First-principles data

Calculations on the (11-20) surface of KYF4 in R-3m (7.9 Å film) with DFT-LDA yield a surface energy of 0.6 J/m2.
Calculations on a tungsten substitutional on rhenium in cubic Ti2ReRu in Fm-3m (1 out of 8) with PET-OMat-S (machine-learned potential) yield a substitution energy of 1.2 eV.
With r2SCAN+rVV10, we obtain for a phosphorus substitutional on tellurium (site 2 of 4) in triclinic SnGeBi4Te8 in P-1 (1 out of 16) a lattice constant a of 4.316 Å, a lattice constant b of 7.527 Å, a lattice constant c of 14.19 Å, a mean distance from the doped site to its 3 nearest neighbours of 2.725 Å and a change in volume per atom of -2.842 %.
With GGA-PBE, we obtain for a (010)-oriented film of IrNiSi2 (~12 Å thick, indexed on the ordered crystal's axes, outermost Ir replaced by Ru) a work function of 4.3 eV.